Computed values

| formula | system | method | remark | E − E(O on surface) [eV] |
|---|---|---|---|---|
| subsurface interstitial O under the Mo/Si-terminated tetragonal MoSi2(110) surface | the most weakly bound atom of an adsorbed layer of 9.3 O atoms/nm² (5 per cell), with the others left on the surface, most stable site 2.15 to 4.3 Å deep | BEEF-vdW on rescaled rev-vdW-DF2 geometries | the same calculation in rev-vdW-DF2 missed its lab check on pure metals | 3.13 |
| oxygen interstitial in the subsurface region of ScSi(010) (Sc-terminated) | axes c < a < b, the most weakly bound atom of an adsorbed layer of 10.3 O atoms/nm² (6 per cell), with the others left on the surface, most stable site up to 2.15 Å deep | r²SCAN+rVV10 on rescaled rev-vdW-DF2 geometries | the same calculation in rev-vdW-DF2 missed its lab check on pure metals; a whole plane shifted sideways, so it may depend on the slab's size; metastable, as a structure with another adatom moved lies lower; reference state: metastable, as a structure with a displaced host atom lies lower | 0.30 |